Calculated properties

At the VASP (PBE) level, Sn in Si(001) at +1.9% strain under Sb at Δμ = −0.48 eV shows a surface energy σ of 0.770 J/m², a chemical potential at which the surface clears of -0.966 eV, a surface stress (mean) of -0.0261 N/m and an absolute chemical potential offset from the nearest phase boundary of 0.42 eV.